DFT results

Crystal  Space group  System  Theory  Remark  Result
tetragonal Ba4HF3Cl4  I-42m  -  PBE+D3(BJ)  doubtful: it includes the strain energy of another functional's geometry  enthalpy of formation -3.0 eV per atom
4Ha-niobium diselenide  -  2D slab, 1 ML  PET-OMat-S (machine-learned potential)  doubtful: it includes the strain energy of another functional's geometry  enthalpy of formation -0.8 eV per atom
paramelaconite (Cu4O3)  -  neutral vacancy on the oxygen sublattice (site 1 of 2), periodic cell with 28 atoms  r2SCAN meta-GGA  -  density of states N(E) averaged over approximately EF ± 0.4 eV 0.279 states/eV per atom; spin polarization near the Fermi level -33.28 %; highest spin magnetic moment among all atomic sites 0.567 μB
orthorhombic NaAuPb  Fmmm  -  PET-OMAD-S (machine-learned potential)  -  volume 24 Å^3/atom
tetragonal AlInGa2As4  P-42m  -  r2SCAN meta-GGA  -  calculated density 4.997 g/cm3; ⟨dNN⟩ 2.487 Å; lattice parameter a 5.774 Å; c-axis length 5.790 Å; average bond length from Ga to its 4 closest atoms 2.473 Å; average bond length from Al to its 4 closest atoms 2.469 Å
trigonal HfZrSe2Te2  P3m1  -  PBE+D3(BJ)  -  density of states N(E) averaged over approximately EF ± 0.4 eV 0.239 states/eV per atom
orthorhombic NbWMo2S8  Pmm2  -  PBE+D3(BJ)  -  lattice parameter a 3.187 Å; unit cell dimension b 11.94 Å; c-axis length 5.530 Å
trigonal Mg2ZnO3  P-3m1  neutral vacancy on the zinc sublattice, 48-atom supercell, elemental reference states  MACE-MPA-0 (machine-learned potential)  -  formation energy E_f 2.6 eV
trigonal HfSiC2  P3m1  (11-20)-oriented surface, 10.1 Å thin film  r2SCAN meta-GGA  -  surface energy γ 1.4 J/m²
trigonal HfZrCN  P3m1  (11-20)-oriented surface, 4.8 Å thin film  DFT (PBE)  -  density of states N(E) averaged over approximately EF ± 0.2 eV 0.594 states/eV per atom
GaBiSb6Se4Te8  -  2D slab  DFT (PBE)  -  calculated electronic band gap 0.4 eV
Nb2CuAl  Pmmm  Ga substituting for Al, under -0.5% of biaxial strain in the (001) plane ({100} on the underlying tetragonal axes), 25% Ga  r2SCAN meta-GGA  -  density of states N(E) averaged over approximately EF ± 0.4 eV 0.572 states/eV per atom
tetragonal Pb3ZrTi2O9  P4mm  gallium substituting for lead (site 2 of 3), 1 of 6 replaced  DFT (PBEsol)  doubtful  total spin moment ms of the cell 0.375 μB; highest spin magnetic moment among all atomic sites 0.070 μB
hexagonal tungsten phosphide (WP)  P-6m2  -  revPBE  doubtful: it includes the strain energy of another functional's geometry  enthalpy of formation -0.3 eV per atom
tetragonal LaPt2Si2  P4/nmm  germanium substituting for silicon (4-fold site), 25% Ge doping  DFT (PBE)  -  lattice parameter a 4.353 Å; c-axis length 9.922 Å; average of the 4 shortest interatomic distances from the doping site 2.514 Å; per-atom volume change ΔV/V0 1.744 %
trigonal SnGeSi  P3m1  (11-20)-oriented surface, film thickness: 6.2 Å, termination: H  DFT (PBEsol)  -  surface energy referenced to the bulk and molecular H2 0.262 J/m²